[PBEsol] 3C-SiC in F-43m, Li on C's site, charge +1, 2 unpaired electrons, Li relaxed off the site, like an interstitial beside a vacancy (remark: from a small supercell, whose images affect the defect strongly; rough, as an atom is too loosely held to be harmonic; sensitive to a small gap between the defect's levels): on-site spring constant k_min of lithium in the most compliant direction = 6.2 eV/Å², on-site force constant of Li along the intermediate principal axis = 11.2 eV/Å², largest eigenvalue of the on-site force-constant matrix of Li = 11.6 eV/Å²